r²SCAN gives Mn6NiRh [P4/mmm] a colour CIELAB (L*) of 82, a colour CIELAB (a*) of -2, a colour CIELAB (b*) of 4 and a colour CIELAB (C*) of 5.
r2SCAN+rVV10 gives La2AgBi [P4/mmm] a colour CIELAB (L*) of 72, a colour CIELAB (a*) of 2, a colour CIELAB (b*) of 0.00 and a colour CIELAB (C*) of 2.
r²SCAN gives Sc2MgSn2 [P4/mbm] a colour CIELAB (L*) of 76, a colour CIELAB (a*) of 0.00, a colour CIELAB (b*) of 5 and a colour CIELAB (C*) of 5.
r²SCAN predicts that HoNi2P2 [I4/mmm] has a colour CIELAB (L*) of 72, a colour CIELAB (a*) of 2, a colour CIELAB (b*) of 0.00 and a colour CIELAB (C*) of 2.